| Compound | Space group | Case | Theory | Result | experimental value |
|---|---|---|---|---|---|
| YTeCl | No. 11 | - | r²SCAN+D4 | theoretical density 3.99 g/cm^3; energy relative to competing phases 87 meV/atom | - |
| KAlSe2 | C2/c | no spin | r²SCAN+rVV10 | theoretical density 3.20 g/cm^3; atomization energy per atom 3.83 eV per atom | - |
| HfSbTe | No. 71 | - | r²SCAN+D4 | theoretical density 9.41 g/cm^3; energy relative to competing phases -14 meV/atom; D(E_F) 0.15 per eV per atom | - |
| aluminum chloride oxide | No. 29 | - | r²SCAN+D4 | theoretical density 2.34 g/cm^3; energy relative to competing phases 33 meV/atom | AlOCl (Pmmn): density 2.6 g/cm³ (powder, X-ray density, X-ray diffraction) |
| Pd2HgH2 | No. 139 | - | PBEsol | theoretical density 12.54 g/cm^3; D(E_F) 0.20 per eV per atom | - |
| indium(II) telluride | No. 160 | - | r²SCAN | theoretical density 5.36 g/cm^3; energy relative to competing phases -53 meV/atom; atomization energy per atom 2.81 eV per atom | InTe (I4/mcm): density 6.29 g/cm³ (298 K) |
| Na2ZnH4 | No. 139 | - | r²SCAN+rVV10 | theoretical density 2.53 g/cm^3; energy relative to competing phases 79 meV/atom; atomization energy per atom 2.06 eV per atom | - |
| Na2Sn2O3 | I213 | - | r²SCAN | theoretical density 4.76 g/cm^3; energy relative to competing phases 131 meV/atom; atomization energy per atom 3.97 eV per atom | - |
| scheelite-type YVO4 | I41/a | - | r²SCAN+rVV10 | theoretical density 4.83 g/cm^3; energy relative to competing phases 8 meV/atom; atomization energy per atom 6.77 eV per atom | YVO4 (I41/amd): density 4.22 g/cm³ (298 K) |
| YCoAl2 | No. 63 | - | PBE | theoretical density 4.71 g/cm^3; energy relative to competing phases -23 meV/atom; atomization energy per atom 4.56 eV per atom; D(E_F) 0.82 per eV per atom | - |
| K2PdP2 | No. 63 | - | r²SCAN+rVV10 | theoretical density 3.10 g/cm^3; atomization energy per atom 3.09 eV per atom; D(E_F) 0.378 per eV per atom | density 3.142 g/cm³ (K2PdAs2 type, X-ray) |
| Na2AgBiBr6 | R3 | - | r²SCAN+rVV10 | theoretical density 4.69 g/cm^3; energy relative to competing phases 11 meV/atom; atomization energy per atom 2.81 eV per atom | - |
| Ni2PtGe | No. 140 | - | r²SCAN | theoretical density 12.73 g/cm^3; energy relative to competing phases 9 meV/atom; atomization energy per atom 5.00 eV per atom; D(E_F) 0.36 per eV per atom | - |
| NaNbO2(OH)2 | Pnc2 | - | r²SCAN | theoretical density 3.66 g/cm^3; atomization energy per atom 4.99 eV per atom | - |
| RbSn2F5 | No. 8 | - | r²SCAN+rVV10 | theoretical density 4.73 g/cm^3; energy relative to competing phases 107 meV/atom; atomization energy per atom 4.05 eV per atom | - |
| CuBe3 | I4/mmm | - | r²SCAN | theoretical density 4.28 g/cm^3; atomization energy per atom 3.88 eV per atom; D(E_F) 0.156 per eV per atom | - |
| NaLi3S2 | No. 11 | - | r²SCAN+rVV10 | theoretical density 1.92 g/cm^3; energy relative to competing phases 38 meV/atom; atomization energy per atom 3.45 eV per atom | - |
| BaHSBr | No. 8 | - | r²SCAN+rVV10 | theoretical density 3.54 g/cm^3; atomization energy per atom 3.88 eV per atom | - |
| Th2SbO3 | No. 139 | - | r²SCAN | theoretical density 9.18 g/cm^3; energy relative to competing phases 73 meV/atom; atomization energy per atom 7.13 eV per atom; D(E_F) 0.09 per eV per atom | - |
| BaPd5P3 | No. 63 | - | r²SCAN | theoretical density 8.04 g/cm^3; energy relative to competing phases 3 meV/atom; atomization energy per atom 4.37 eV per atom; D(E_F) 0.40 per eV per atom | - |
| vacancy-ordered double perovskite potassium hexachlorohafnate(IV) | - | - | r²SCAN+rVV10 | theoretical density 3.22 g/cm^3; energy relative to competing phases 9 meV/atom; atomization energy per atom 4.14 eV per atom | - |
| TiTa2 | No. 139 | - | BEEF-vdW | theoretical density 12.66 g/cm^3; D(E_F) 2.08 per eV per atom | - |
| Ca2MgCu2 | No. 71 | - | BEEF-vdW | theoretical density 3.21 g/cm^3; D(E_F) 0.66 per eV per atom | - |
| WSiO4 | C2/m | - | r²SCAN+U | theoretical density 8.05 g/cm^3; energy relative to competing phases 101 meV/atom | - |
| RbMoB3O8 | No. 1 | - | r²SCAN | theoretical density 2.85 g/cm^3; atomization energy per atom 6.05 eV per atom | - |
| Re3SnSbAs5 | Cmce | - | r²SCAN+rVV10 | theoretical density 10.88 g/cm^3; atomization energy per atom 4.63 eV per atom | - |
| sodium lanthanum disulfide | No. 166 | - | r²SCAN | theoretical density 3.67 g/cm^3; energy relative to competing phases -59 meV/atom; atomization energy per atom 4.86 eV per atom | - |
| PbNbSe2 | No. 187 | - | r²SCAN+rVV10 | theoretical density 7.85 g/cm^3; energy relative to competing phases -17 meV/atom; atomization energy per atom 4.66 eV per atom; D(E_F) 0.45 per eV per atom | - |
| Li6NiSi2 | No. 156 | - | r²SCAN | theoretical density 2.21 g/cm^3; energy relative to competing phases 74 meV/atom; atomization energy per atom 2.84 eV per atom; D(E_F) 0.31 per eV per atom | - |
| Li3Tl5Sb | No. 193 | - | r²SCAN | theoretical density 8.46 g/cm^3; energy relative to competing phases 181 meV/atom; atomization energy per atom 2.12 eV per atom; D(E_F) 0.29 per eV per atom | - |
| ScSiB3O8 | No. 19 | - | r²SCAN | theoretical density 3.35 g/cm^3; atomization energy per atom 6.73 eV per atom | - |
| antifluorite sodium monoxide | - | - | r²SCAN | theoretical density 2.48 g/cm^3; energy relative to competing phases -383 meV/atom; atomization energy per atom 3.02 eV per atom | density 2.395 g/cm³, cohesive energy 3.03 eV per atom (heats of formation) |